Computed values

hexagonal Ti4AuSiN2 (P-6m2) | r²SCAN | perceptual lightness L*: 78 | CIE 1976 a* coordinate: -3 | CIELAB yellow-blue coordinate b*: 1 | chroma C*: 3
B2 SrCd | r²SCAN | perceptual lightness L*: 82 | CIE 1976 a* coordinate: -2 | CIELAB yellow-blue coordinate b*: 1 | chroma C*: 2
tetragonal V2PtGa (P4/mmm) | r²SCAN | perceptual lightness L*: 79 | CIE 1976 a* coordinate: 2 | CIELAB yellow-blue coordinate b*: 3 | chroma C*: 3
hexagonal Au3Bi (P63/mmc) | r²SCAN | perceptual lightness L*: 84 | CIE 1976 a* coordinate: 1 | CIELAB yellow-blue coordinate b*: 4 | chroma C*: 4
CuInTiSe2S (Cmcm) | r²SCAN | perceptual lightness L*: 70 | CIE 1976 a* coordinate: 4 | CIELAB yellow-blue coordinate b*: 5 | chroma C*: 6
CaLaRhAu (Amm2) | r²SCAN | perceptual lightness L*: 78 | CIE 1976 a* coordinate: 0.00 | CIELAB yellow-blue coordinate b*: 3 | chroma C*: 3
trigonal Sr2EuSe3 (P-3m1) | r²SCAN+rVV10 | perceptual lightness L*: 48 | CIE 1976 a* coordinate: 1 | CIELAB yellow-blue coordinate b*: -5 | chroma C*: 5
orthorhombic NiHfTe2 (Cmce) | r²SCAN+rVV10 | perceptual lightness L*: 66 | CIE 1976 a* coordinate: 5 | CIELAB yellow-blue coordinate b*: 3 | chroma C*: 6
orthorhombic NiPdAuIn (Pmmm) | r²SCAN | perceptual lightness L*: 83 | CIE 1976 a* coordinate: 0.00 | CIELAB yellow-blue coordinate b*: 3 | chroma C*: 3
BiNi2Te3 (R-3m) | r²SCAN+rVV10 | perceptual lightness L*: 79 | CIE 1976 a* coordinate: -1 | CIELAB yellow-blue coordinate b*: 3 | chroma C*: 3
Sc3Al3C (Fd-3m) | r²SCAN | perceptual lightness L*: 78 | CIE 1976 a* coordinate: -3 | CIELAB yellow-blue coordinate b*: -2 | chroma C*: 3
cubic SrCaZnIn (F-43m) | r²SCAN | perceptual lightness L*: 80 | CIE 1976 a* coordinate: -2 | CIELAB yellow-blue coordinate b*: -6 | chroma C*: 6